Ag3AsS3 (space group R3c), +1.5% uniaxial strain along [0001] | SevenNet-l3i5 (machine-learned potential) (remark: doubtful: it relaxed to a cell whose proportions differ from the given one's by over 8%) | E_strained − E_unstrained 0.075 meV/atom | uniaxial stress (+ tensile, − compressive) 0.077 GPa
orthorhombic In₅P₂As₃ (space group #44), under biaxial strain of +1.5% in the (010) plane | r²SCAN | E_strained − E_unstrained 4.583 meV/atom | average in-plane stress (σxx + σyy)/2 (tensile > 0) 1.782 GPa
RbCaInP2 (space group P-4m2), -1.2% biaxial strain in the (001) plane | MACE-MPA-0 (machine-learned potential) | E_strained − E_unstrained 1.409 meV/atom | average in-plane stress (σxx + σyy)/2 (tensile > 0) -0.574 GPa
Ni2Cu3Al2 (space group R3m), -3% biaxial strain in the (0001) plane, other dimensions held | PET-OMat-S (machine-learned potential) | E_strained − E_unstrained 22.70 meV/atom | average in-plane stress (σxx + σyy)/2 (tensile > 0) -10.68 GPa
hexagonal MnFeGe₂ (space group #191), under biaxial strain of -0.5% in the (0001) plane | PET-OMat-S (machine-learned potential) | E_strained − E_unstrained 0.773 meV/atom | average in-plane stress (σxx + σyy)/2 (tensile > 0) -1.670 GPa
ζ′-Au₅Sn, under biaxial strain of -0.75% in the (0001) plane | PBEsol (remark: doubtful: the k-mesh, or the interpolation on it, may be too coarse) | E_strained − E_unstrained 1.295 meV/atom | average in-plane stress (σxx + σyy)/2 (tensile > 0) -1.604 GPa
rhombohedral Hf₄Ti₃N₇ (space group #166), +3% [0001] uniaxial strain | MACE-MPA-0 (machine-learned potential) | E_strained − E_unstrained 9.496 meV/atom | uniaxial stress (+ tensile, − compressive) 9.398 GPa
trigonal ScSnGeSbSe₅ (space group #156), under biaxial strain of +2% in the (0001) plane | r²SCAN (remark: doubtful: it includes the strain energy of another functional's geometry) | E_strained − E_unstrained 14.30 meV/atom
zinc-blende SiGe (space group F-43m), +3.6% biaxial strain in the (110) plane, other dimensions held | PBE | E_strained − E_unstrained 30.85 meV/atom | average in-plane stress (σxx + σyy)/2 (tensile > 0) 5.741 GPa
orthorhombic HfVO₄ (space group #65), +1.6% [100] uniaxial strain | SevenNet-0 (machine-learned potential) | E_strained − E_unstrained 2.732 meV/atom | uniaxial stress (+ tensile, − compressive) 4.580 GPa
wurtzite boron phosphide, -1.5% [112̄0] uniaxial strain | GFN1-xTB (tight binding) | E_strained − E_unstrained 2.962 meV/atom | uniaxial stress (+ tensile, − compressive) -5.333 GPa
orthorhombic WMo (space group #65), under biaxial strain of -1% in the (100) plane | r²SCAN (remark: doubtful: it includes the strain energy of another functional's geometry) | E_strained − E_unstrained 13.17 meV/atom